{"compound": "SiOCH, modeled as methylated amorphous SiO2 with 2.8 Si-CH3 and 1.4 OH per nm²", "system": "reaction imidazole → N2C3H3* + H* (by N-H scission, opening one of the surface's Si-O bonds), surface cell area 1.45 nm², p = 10 Pa", "method": "transition-state theory on rev-vdW-DF2//r²SCAN+rVV10", "remark": "this method missed its lab check on sticking probabilities; a lower path may exist; one patch of a glass that a learned potential made; the product can fall back, so it assumes a further step that takes 1 s; the slab may have a lower form; with estimated vibrations", "log10 of the net rate per site in s⁻¹, ignoring competing reactions (150 °C)": -24.7, "log10 of the net rate per site in s⁻¹, ignoring competing reactions (250 °C)": -22.6, "log10 of the net rate per site in s⁻¹, ignoring competing reactions (350 °C)": -21.2, "log10 of the net rate per site in s⁻¹, ignoring competing reactions (450 °C)": -20.1}
{"compound": "NH2/NH-terminated amorphous Si3N4 (4.3 NH2/nm², 4.3 NH/nm²)", "system": "reaction N-H* + HfCpCl3 → N-Hf(C5H5)Cl2* + HCl (HfCpCl3 = trichloro(cyclopentadienyl)hafnium), surface cell area 1.16 nm², p = 10 Pa", "method": "transition-state theory on rev-vdW-DF2//r²SCAN+rVV10", "remark": "this method missed its lab check on sticking probabilities; its edge-sharing tetrahedra may be unusually reactive; one patch of a glass that a learned potential made; the adsorbed by-product has given its proton to another atom; the slab has a lower form", "log10 of the net rate per site in s⁻¹, ignoring competing reactions (150 °C)": 2.1, "log10 of the net rate per site in s⁻¹, ignoring competing reactions (250 °C)": 1.1, "log10 of the net rate per site in s⁻¹, ignoring competing reactions (350 °C)": 0.3, "log10 of the net rate per site in s⁻¹, ignoring competing reactions (450 °C)": -0.2}
{"compound": "non-crystalline Al2O3 with 7.2 surface OH groups per square nanometer", "system": "reaction O-[C3H9Si]* + AlMe3 → O-AlMe2* + [C3H9Si]Me (AlMe3 = trimethylaluminium) at a full inhibitor layer of (dimethylamino)trimethylsilane (bound by SiMe3(NMe2) + H* → SiC3H9* + C2H7N; 2.7 per nm²), surface cell area 1.11 nm², p = 10 Pa", "method": "transition-state theory on optB88-vdW//r²SCAN+rVV10", "remark": "not checked against measurements; one patch of a glass that a learned potential made; the slab has a lower form; with estimated vibrations", "log10 of the net rate per site in s⁻¹, ignoring competing reactions (150 °C)": -8.7, "log10 of the net rate per site in s⁻¹, ignoring competing reactions (250 °C)": -7.5, "log10 of the net rate per site in s⁻¹, ignoring competing reactions (350 °C)": -6.6}
{"compound": "clean amorphous HfO2", "system": "reaction [C6H7N]* + MoCl5 → [C6H7N]·MoCl5 at a full inhibitor layer of aniline (bound by aniline → C6H6N* + H*; 1.7 per nm²), surface cell area 1.19 nm², p = 10 Pa", "method": "transition-state theory on rev-vdW-DF2//r²SCAN+rVV10", "remark": "not checked against measurements; one patch of a glass that a learned potential made; with estimated vibrations", "log10 of the net rate per site in s⁻¹, ignoring competing reactions (250 °C)": -8.6, "log10 of the net rate per site in s⁻¹, ignoring competing reactions (400 °C)": -2.2, "log10 of the net rate per site in s⁻¹, ignoring competing reactions (550 °C)": 0.0}
{"compound": "W (110), bare", "system": "reaction Ta(NMe2)5 → Ta(NMe2)4* + NMe2* (Ta(NMe2)5 = pentakis(dimethylamido)tantalum) at a full inhibitor layer of aniline (bound by aniline → C6H6N* + ½ H2; 2.0 per nm²), less one molecule per cell,, surface cell area 1.48 nm², p = 10 Pa", "method": "transition-state theory on rev-vdW-DF2//r²SCAN+rVV10", "remark": "not checked against measurements; a lower path may exist; a product has no bond to the surface, and might desorb; the product can fall back, so it assumes a further step that takes 1 s; with estimated vibrations", "log10 of the net rate per site in s⁻¹, ignoring competing reactions (150 °C)": -5.3, "log10 of the net rate per site in s⁻¹, ignoring competing reactions (250 °C)": -7.8, "log10 of the net rate per site in s⁻¹, ignoring competing reactions (350 °C)": -9.4}
{"compound": "Ru (0001), bare", "system": "reaction Hf(NMe2)4 → C8H23HfN4* + H* (by C-H scission; Hf(NMe2)4 = tetrakis(dimethylamido)hafnium) at a full inhibitor layer of butylamine (bound by BuNH2 → C4H10N* + ½ H2; 2.5 per nm²), surface cell area 1.57 nm², p = 10 Pa", "method": "transition-state theory on r²SCAN+rVV10", "remark": "not checked against measurements; assumes that the H is carried off; with estimated vibrations", "log10 of the net rate per site in s⁻¹, ignoring competing reactions (150 °C)": -6.8, "log10 of the net rate per site in s⁻¹, ignoring competing reactions (250 °C)": -6.8, "log10 of the net rate per site in s⁻¹, ignoring competing reactions (350 °C)": -6.7}